Computed values

[r²SCAN] LiBa₂ReN₄ (P2₁/m): electronic permittivity by r2SCAN = 4.94
[r2SCAN+U] monoclinic Sr₂MnMoO₆: density = 5.46 g/cm³, energy above competing phases = -14 meV/atom [expt.: Sr2MnMoO6 ((NH4)3FeF6 type, Fm-3m): density 5.516 g/cm³ (X-ray density)]
[r2SCAN+rVV10] (310) Sc₂Au₂Tl surface (P4/mbm): work function = 4.14 eV
[r²SCAN] Mn₃Ni (Pmm2): formation energy = -0.12 eV per atom
[r2SCAN, with faces that a learned potential relaxed and DFT didn't] MnCo5Ga4 (P4/mmm): formation energy of a 5 nm particle, from slabs that a learned potential relaxed and DFT didn't = -0.001 eV per atom
[r²SCAN] inverse Heusler Fe₂CoGa, chromium dissolved at low concentration: heat of solution of Cr = 0.01 eV, heat of solution of Cr at saturation = 0.13 eV, change of volume by one atom of Cr = 2.0 Å³
[r²SCAN] Pt₅Ag₆ (C2/m): net magnetic moment = 0.00 μB per atom
[r²SCAN] LaAl11 (I41/amd), (210) surface: surface energy = 0.92 J/m²
[r2SCAN+rVV10] CuAu-I InAlAs₂: bulk modulus = 69 GPa
[r²SCAN] β-gallium mononitride, ISPIN = 1: calculated least direct gap = 2.13 eV [expt.: GaN (cubic, F-43m): band gap 3.3 eV]
[r2SCAN+U] CaMnSi2O6 (C2/c): density = 3.55 g/cm³, energy above competing phases = 0 meV/atom [expt.: density 3.56 g/cm³ (johannsenite)]
[r2SCAN+rVV10] zincblende mercury(II) telluride: formation energy = -0.16 eV per atom [expt.: formation enthalpy -0.165 eV/atom (298 K)]